crystal, system, functional, remark, result
"HfCp2Cl2 adsorbed on dried amorphous SiO2, with strained, exposed Si and 1.4 free OH per nm²", "not dissociated, surface concentration 0.69E14 cm-2", ωB97M-V//r2SCAN+rVV10, "the same calculation in r2SCAN+rVV10 missed its lab check; one small patch, and a learned potential made the glass; the surface is metastable, as it has a lower form", adsorption energy (negative if bound) -1.24 eV
beta-SiC, "substitutional tungsten impurity at the carbon site, q = +2, W relaxed off-site, no electron–phonon scattering, defect density 1e20 cm⁻³", HSE06 (partly with r2SCAN force constants) + T-matrix and Boltzmann transport, "the same calculation in r2SCAN missed its lab check on dopants that give free carriers; the defect's scattering is probably a little low; may not be converged in the phonon mesh; from a small supercell, whose images affect the defect strongly", lattice thermal conductivity at 300 K (with only the defect's force-constant change) 244 W/(m K)
AlCl3 on a Ge(100)-(2×1) slab whose dimer atoms each carry one Cl, "not dissociated, surface concentration 0.78E14 cm-2", RPBE-D3//r2SCAN+rVV10, not checked against measurements, adsorption energy (against half a free Al2Cl6 molecule) 0.19 eV
reaction Ni(iPr-dad)2(g) + 2 SiH3N(CH3)2(g) → NiSi2(s) + 4 CH3C(CH2)NH2(g) + 2 CH3NCH2(g) + 2 C2H4(g) + 2 H2(g), "iPr-dad: 1,4-diisopropyl-1,4-diazabutadiene", RPBE//rev-vdW-DF2, "this method missed its lab check, putting depositions too far uphill", electronic reaction energy 1.36 eV; reaction free energy with each gas at 1 bar (200 °C) -4.45 eV; reaction free energy with each gas at 1 bar (300 °C) -5.58 eV; reaction free energy with each gas at 1 bar (400 °C) -6.70 eV
"SiH2Cl2(ads) on Si0.5Ge0.5(100)-(2×1)-H, with two H per dimer, one on each atom", "not dissociated, surface concentration 0.82E14 cm-2", HSE06-D3//r2SCAN+rVV10, not checked against measurements; one random arrangement of the alloy, adsorption energy (negative if bound) -0.45 eV
Ta((CH3)3CN)(HN(CH3)2)(N(CH3)2)N adsorbed on N-terminated ε-TaN(10-11), -, r2SCAN+rVV10//rev-vdW-DF2, the same calculation in rev-vdW-DF2 missed its lab check, "formation energy (against Ta(s), CH4(g), NH3(g) and H2(g)) 1.47 eV"
SiGe (F-43m) with Al on 6.25% of the Ge sites (1.5×10²¹ cm⁻³), "ordered alloy, periodic array of neutral dopants, at the undoped r2SCAN lattice, no spin-orbit coupling", r²SCAN, the same calculation in HSE06 missed its lab check, optical effective mass (undoped host with as many holes in rigid bands) 0.347 m_e; unscreened plasma energy (undoped host with as many holes in rigid bands) 2.41 eV
dipolar dissociation (DD) channel e⁻ + Ta(NH2)5 → [NH2]⁻ + [Ta(NH2)4]⁺ + e⁻ (gas phase), -, B2GP-PLYP-D3(BJ)//ωB97X-D3(BJ), not checked against measurements, thermochemical threshold energy at 0 K 7.91 eV
single gas-phase pair of neutral C and V atoms, "spin treatment: unrestricted, state: lowest found", scalar-relativistic r2SCAN, -, expectation value of S² (0.35 Å apart) 0.75; expectation value of S² (0.4 Å apart) 0.75; expectation value of S² (0.45 Å apart) 0.75; expectation value of S² (0.5 Å apart) 3.75; expectation value of S² (0.6 Å apart) 3.75; expectation value of S² (0.7 Å apart) 3.76
amorphous In-Ga-Zn oxide (In:Ga:Zn = 5:1:3), "Zn atom (bonded to 4 O at 1.93 to 2.09 Å), defect-free, quenched sample 2", r²SCAN, such values missed their lab check; a learned potential made the glass, quadrupole coupling C_Q of ⁶⁷Zn 23.7 MHz; field-gradient asymmetry η 0.52
"NH2/NH-terminated amorphous Si3N4 (4.3 NH2/nm², 4.3 NH/nm²)", "reaction [C2H2N3]* + Ru(EtCp)2 → EtCp* + [C2H2N3]Ru(EtCp) (Ru(EtCp)2 = bis(ethylcyclopentadienyl)ruthenium) at a full inhibitor layer of 1,2,4-triazole (bound by triazole + NH2* → C2H2N3* + NH3; 3.4 per nm²), supercell area 1.16 nm², p_gas = 10 Pa", transition-state theory on HSE06-D3(BJ)//r2SCAN+rVV10, "not checked against measurements; from a constrained structure, not a true saddle; its edge-sharing tetrahedra may be unusually reactive; one patch of a glass that a learned potential made; the final products' energy is unknown; the slab has a lower form; with estimated vibrations", "log10 of the net rate per site in s⁻¹, ignoring competing reactions (150 °C) -54.4; log10 of the net rate per site in s⁻¹, ignoring competing reactions (250 °C) -44.3; log10 of the net rate per site in s⁻¹, ignoring competing reactions (350 °C) -37.4"
cleavage of the SiH2(NCO)–H bond in gas-phase SiH3(NCO), -, PBE0-D3(BJ)//ωB97X-D3(BJ), not checked against measurements, bond dissociation energy at 0 K 3.70 eV
"bcc Mo asymmetric Σ75 (3 -4 0)/(2 -11 10) GB, 52.2° misorientation, with interstitial C", "number 11 of 140 candidate sites, most stable first, ranked by a machine-learned force field, solute areal density 0.67 nm⁻²", PBEsol + Landauer transport, the same calculation in r2SCAN missed its lab check on pure metals' clean boundaries, specific resistance added to the clean boundary's 0.038 fΩ m²; specific resistance 0.944 fΩ m²; mean electron reflection probability (incident from the (3 -4 0) grain) 53.8 %; mean electron reflection probability (incident from the (2 -11 10) grain) 53.1 %; Landauer conductance per area 0.5662 ×10¹⁵ S/m²
SiBr2* on Si-terminated NbSi2(10-12), -, RPBE//rev-vdW-DF2, the same calculation in rev-vdW-DF2 missed its lab check on binding energies, harmonic free energy of adsorption at 10 Pa (200 °C) 0.04 eV; harmonic free energy of adsorption at 10 Pa (300 °C) 0.30 eV; harmonic free energy of adsorption at 10 Pa (400 °C) 0.56 eV
gaseous HfO(OH), name: hydroxooxohafnium, CCSD(T)//ωB97X-D3(BJ), not checked against measurements, vertical ionization energy 7.29 eV; adiabatic ionization energy 7.23 eV; vertical electron affinity 1.66 eV; adiabatic electron affinity 1.74 eV; anion vertical detachment energy 1.78 eV
gaseous Al(iPr)Cl2, name: dichloro(isopropyl)aluminium, B2GP-PLYP-D3(BJ)//ωB97X-D3(BJ), -, vertical ionization energy 9.99 eV; adiabatic ionization energy 8.99 eV
"SiMe3Cl adsorbed on Si(111), with one H on each top Si atom", "not dissociated, surface concentration 0.87E14 cm-2", ωB97M-V//r2SCAN+rVV10, not checked against measurements, adsorption energy (negative if bound) -0.35 eV
antipolar o-HfO2 (Pbca) doped with 12.5 cat.% Y and with F on 6.25% of the anion sites, "relaxed lattice parameters and positions (zero stress), one Hf28Y4O60F4 SQS, no configurational averaging", r²SCAN, not checked against measurements, energy relative to the polar Pca21 phase -13.0 meV per formula unit
clean (110) surface of molybdenum in comparison with amorphous TiO2 bearing 4.1 OH per square nanometer, "initial uptake of MoCl5 after the inhibitor 3-hexyne (100 Pa; a layer with a one-molecule gap in each cell wherever it stays), gas-phase precursor at a pressure of 10 Pa", transition-state theory on r2SCAN+rVV10 (no better than guessing on published processes), "this method missed its lab check on sticking probabilities; first steps on ideal surfaces, not a film's selectivity; one patch of a glass that a learned potential made; this approach missed its lab check on selectivity; uptake on Mo(110) may be too high; uptake on TiO2 is rough", log10 of the uptake rate on Mo(110) over that on TiO2 (250 °C) 0.0; log10 of the uptake rate on Mo(110) over that on TiO2 (400 °C) 0.1; log10 of the uptake rate on Mo(110) over that on TiO2 (550 °C) 0.4
zincblende BP, arsenic in an interstitial position, G₀W₀@r2SCAN + r2SCAN relaxation energies, a lower state may be missing; not converged with the cell's size; not checked against measurements, transition level above valence band (+1/0) 0.65 eV; transition level above valence band (0/-1) 1.36 eV
aqueous-phase F⁻ attack that cleaves the Si–N bond of the SiN_x model cluster Si(NH2)2F-NHSiH3, "extra explicit waters: 2, etchant: 1 M, mechanism: associative, path: alternative to the lowest found", r2SCAN-D4/SMD//B3LYP-D4, this method missed its lab check; ωB97M-V's Si-N barriers are far below those from measured etch rates, Gibbs energy barrier at 25 °C (largest rise from the reactants or any minimum reached first) 77.4 kJ/mol
wurtzite Al0.75Sc0.25N with 16.7% Y on the cation sublattice, "(0001) thin film, +1% epitaxial strain, one Al28Sc12Y8N48 SQS supercell, lowest unconstrained path found for ferroelectric switching of 48 f.u.", DFT-LDA, not checked against measurements, switching barrier 39.6 meV per formula unit
"wurtzite AlN with Sc on 25% of the cation sites, with the dopants confined to every second basal plane", "stress-free, Al36Sc12N48 cell", DFT-LDA, -, lattice constant a 3.194 Å; lattice constant c 4.993 Å
"H-transfer step from adsorbed CH3C(CH)(CH3)NH2 to the Ir(111) surface, CH3C(CH)(CH3)NH2* → CH3C(C)(CH3)NH2* + H*", -, optB88-vdW//rev-vdW-DF2, the same calculation in rev-vdW-DF2 missed its lab check, activation barrier from the adsorbed reactant 0.55 eV
amorphous In-Ga-Zn oxide (In:Ga:Zn = 2:1:1), "O atom (bonded to 1 Ga and 3 Zn; 3.52 Å from the defect) at an O vacancy holding two H (charge 0; as two H on metals; the missing O was bonded to 1 In, 1 Ga and 1 Zn; nearest metals Zn at 1.5 Å, Ga at 2.0 Å, In at 2.2 Å, Ga at 2.8 Å and Zn at 3.7 Å)", HSE06 on r2SCAN geometries, such values missed their lab check; a learned potential made the glass, quadrupole coupling C_Q of ¹⁷O 3.73 MHz
N DB (two Si backbonds) + H near the Si3N4/Si(001) interface, 0.7 Å from interface 1 on the Si side, HSE, one site in one model; shallow levels aren't counted; a lower structure may be missing; includes a wider rearrangement of the stack, stable charge with the Fermi level at the VBM of Si 2 e; stable charge with the Fermi level at the CBM of Si 0.00 e
ScCl3(ads) → ScCl2(ads) + Cl(ads) on Al3Sc(111) with mixed Al/Sc termination, -, harmonic transition-state theory on optB88-vdW//rev-vdW-DF2, the same calculation in rev-vdW-DF2 missed its lab check on barriers, "log10 of the forward rate constant in s⁻¹ (200 °C) 5.0; log10 of the forward rate constant in s⁻¹ (300 °C) 6.4; log10 of the forward rate constant in s⁻¹ (400 °C) 7.3; log10 of the backward rate constant in s⁻¹ (300 °C, per site at unit coverages) 12.2; log10 of the reaction probability per collision from the gas (300 °C) 0.0"
reaction Ti(N(CH3)2)2(Cp)* → Ti(N(CH3)2)(Cp)* + N(CH3)2* on Al-terminated γ-TiAl(110), -, RPBE//rev-vdW-DF2, may include the slab's own magnetism; the program warned about an electronic state, activation barrier from the adsorbed reactant 0.39 eV
an extra K atom in amorphous Ga2O3, Fermi level at mid-gap, DD-PBE0 on r2SCAN geometries, not checked against measurements; a learned potential made the glass, most stable charge state 1 e
3C polytype of SiC (F-43m) with germanium substituting for 3.7% of the carbon at a dopant density of 1.8×10²¹ cm⁻³, "without spin-orbit coupling, periodic arrangement of neutral dopant atoms, undoped bulk r2SCAN cell dimensions", r²SCAN, not checked against measurements; the valence band edge is ill-defined, shift on doping of the lowest level into which the valence band edge splits -0.303 eV; spectral weight of the lowest level into which the valence band edge splits 61 %; shift on doping of the second-lowest level into which the valence band edge splits 0.799 eV; spectral weight of the second-lowest level into which the valence band edge splits 35 %
gaseous PMe2(SMe), name: (methanethiolato)dimethylphosphine, ωB97X-D3(BJ), -, Hirshfeld charge on the P atom 0.10 e; Hirshfeld charge on each methyl ligand -0.02 e; Hirshfeld charge on the methanethiolato ligand -0.06 e
gaseous AuI⁺, "doublet, cation of: gold monoiodide", ωB97X-D3(BJ), -, zero-point energy 0.012 eV; harmonic wavenumber 194 cm-1